Simulation summary

Fe₆BSiGe (#174) by LDA (remark: doubtful: it includes the strain energy of another functional's geometry) -> mixing energy relative to Fe₆BGe₂ and Fe₆BSi₂ in the P-62m structure 0.082 meV per atom